Calculated properties

According to RPBE//rev-vdW-DF2, the surface step cyclo[CH(SiH₃)CHCHCHCH]* → (Cp)* + SiH₃* on the Si-terminated C54-TiSi₂(111) surface has an energy of the transition state relative to the gas-phase reactant of 0.85 eV.